Simulation summary

[MS2] GeSnSe4 (Imma) (remark: doubtful): average DOS within approximately ±0.4 eV of the Fermi level = 0.156 states/eV per atom
[r2SCAN+rVV10] Hf2WVO8 (Cmmm): average DOS within approximately ±0.4 eV of the Fermi level = 0.296 states/eV per atom, spin polarisation in the vicinity of the Fermi level = 73.85 %, largest on-site spin moment = 2.323 Bohr magnetons
[DFT-PBEsol] Ba2FeNbO6 (P4/mmm), P4/mmm ordering, 67% unlike pairs: average DOS within approximately ±0.4 eV of the Fermi level = 0.215 states/eV per atom, spin polarisation in the vicinity of the Fermi level = -47.07 %, largest on-site spin moment = 3.549 Bohr magnetons, total energy minus that of the P4/mmm configuration in which 33% of pairs are unlike = 0.150 meV per atom
[DFT (LDA)] HfW3Mo2N6 (P-3m1), P = 16 GPa: average DOS within approximately ±0.4 eV of the Fermi level = 0.366 states/eV per atom
[GFN1-xTB (tight binding)] NbMoS3Se (P3m1), P = 3 GPa: average DOS within approximately ±0.4 eV of the Fermi level = 0.514 states/eV per atom
[DFT (r2SCAN)] Au10InBi (C2), -1.5% (100) biaxial strain: average DOS within approximately ±0.4 eV of the Fermi level = 0.273 states/eV per atom
[DFT-PBE] ZrIrCo5Ge6 (Cmm2): average DOS within approximately ±0.4 eV of the Fermi level = 0.669 states/eV per atom
[DFT (r2SCAN)] ZrTa2C3 (C2/c): average DOS within approximately ±0.4 eV of the Fermi level = 0.271 states/eV per atom, energy relative to the ordered Immm structure = 0.193 meV per atom
[PBE+D3(BJ)] WZrS2Te2 (Pm), +2.4% strain applied along the [010] axis: average DOS within approximately ±0.4 eV of the Fermi level = 0.335 states/eV per atom, total energy per atom referenced to zero strain = 3.955 meV per atom, uniaxial tensile stress (negative in compression) = 2.150 GPa
[DFT-PBE] Hf4ZrNbN6 (P3m1), +1.5% (0001) biaxial strain: average DOS within approximately ±0.4 eV of the Fermi level = 0.333 states/eV per atom, total energy per atom referenced to zero strain = 6.650 meV per atom, mean in-plane stress σ_∥ (positive = tensile) = 5.965 GPa
[DFT-PBE] W3VS7Se (P3m1), +1% (0001) biaxial strain: average DOS within approximately ±0.4 eV of the Fermi level = 0.162 states/eV per atom, spin polarisation in the vicinity of the Fermi level = -29.71 %, largest on-site spin moment = 0.980 Bohr magnetons
[DFT-PBE] Ba2YZn4O8 (Cmmm), on the lattice of Ba2YCu4O8 (remark: doubtful: the average over energy may be far from the value at the Fermi level itself, and can even change the other way): average DOS within approximately ±0.4 eV of the Fermi level = 0.202 states/eV per atom
[PBE+D3(BJ)] TiSSe (P-6m2), in the unit cell of MoSSe: average DOS within approximately ±0.4 eV of the Fermi level = 0.502 states/eV per atom
[DFT (LDA)] VSnTe4 (P2/m), +1.5% shear strain between [100] and [010]: average DOS within approximately ±0.4 eV of the Fermi level = 0.807 states/eV per atom, largest on-site spin moment = 0.000 Bohr magnetons
[DFT-PBEsol] WMo7Ir5Pt3 (Pm), -1% strain applied along the [001] axis: average DOS within approximately ±0.4 eV of the Fermi level = 0.584 states/eV per atom, total energy per atom referenced to zero strain = 2.342 meV per atom, uniaxial tensile stress (negative in compression) = -4.849 GPa
[PBE+D3(BJ)] FeZnAsCl (Cm), +1.2% (001) biaxial strain (remark: doubtful): average DOS within approximately ±0.4 eV of the Fermi level = 0.727 states/eV per atom
[PBE+D3(BJ)] NbRe3S4Se4 (P3m1): average DOS within approximately ±0.4 eV of the Fermi level = 0.744 states/eV per atom
[DFT (r2SCAN)] Sn8C7Ge (P3m1) (remark: doubtful): average DOS within approximately ±0.4 eV of the Fermi level = 0.116 states/eV per atom
[DFT-PBE] BaMoP2O8 (C2/m) (remark: doubtful): average DOS within approximately ±0.4 eV of the Fermi level = 0.233 states/eV per atom, spin polarisation in the vicinity of the Fermi level = 99.73 %
[DFT-PBE] Hf3NbO8 (Pmm2), [001] axis strained by -2.25%, remaining dimensions unchanged (remark: doubtful): average DOS within approximately ±0.4 eV of the Fermi level = 0.308 states/eV per atom
[PBE+D3(BJ)] Cu9InSnSb (P4mm), in the unit cell of Ag9InSnSb: average DOS within approximately ±0.4 eV of the Fermi level = 0.327 states/eV per atom
[AM05] ZrWN2 (P-6), -0.5% (10-10) biaxial strain: average DOS within approximately ±0.4 eV of the Fermi level = 0.154 states/eV per atom, total energy per atom referenced to zero strain = 1.036 meV per atom, mean in-plane stress σ_∥ (positive = tensile) = -2.991 GPa
[RPBE] NaSbSTe (Pmm2), P = 4 GPa (remark: doubtful): average DOS within approximately ±0.4 eV of the Fermi level = 0.211 states/eV per atom
[DFT-PBE] TaAl5 (P6_322) (remark: doubtful): average DOS within approximately ±0.4 eV of the Fermi level = 0.472 states/eV per atom
[rVV10] MoReS4 (P-3m1), P = 2 GPa: average DOS within approximately ±0.4 eV of the Fermi level = 0.436 states/eV per atom
[DFT-PBE] Ge2SiC (Pmm2): average DOS within approximately ±0.4 eV of the Fermi level = 0.134 states/eV per atom
[DFT-PBEsol] B-phase VO2, -3% strain applied along the [100] axis: average DOS within approximately ±0.4 eV of the Fermi level = 0.426 states/eV per atom, spin polarisation in the vicinity of the Fermi level = 77.21 %, largest on-site spin moment = 1.136 Bohr magnetons, total energy per atom referenced to zero strain = 6.183 meV per atom, uniaxial tensile stress (negative in compression) = -5.282 GPa
[r2SCAN+D3(BJ)] Sc2AlB3N6 (P3m1), on the lattice of Ga2AlB3N6: average DOS within approximately ±0.4 eV of the Fermi level = 0.288 states/eV per atom
[DFT-PBEsol] CoCu (Fd-3m): average DOS within approximately ±0.4 eV of the Fermi level = 0.944 states/eV per atom, spin polarisation in the vicinity of the Fermi level = -65.80 %, largest on-site spin moment = 1.585 Bohr magnetons, energy relative to the ordered R-3m structure = -5.116 meV per atom
[DFT-PBEsol] HfTiMo2Si8 (Pm), ε_biax = +1.6% in the (100) plane, all other strains zero: average DOS within approximately ±0.4 eV of the Fermi level = 0.429 states/eV per atom, total energy per atom referenced to zero strain = 7.955 meV per atom, mean in-plane stress σ_∥ (positive = tensile) = 5.284 GPa
[DFT-PBE] Co11Pd3 (P3m1), +2.4% (0001) biaxial strain: average DOS within approximately ±0.4 eV of the Fermi level = 0.987 states/eV per atom, spin polarisation in the vicinity of the Fermi level = -63.21 %, largest on-site spin moment = 1.791 Bohr magnetons
[rSCAN] WCoSi (Amm2), +0.8% strain applied along the [010] axis: average DOS within approximately ±0.4 eV of the Fermi level = 0.555 states/eV per atom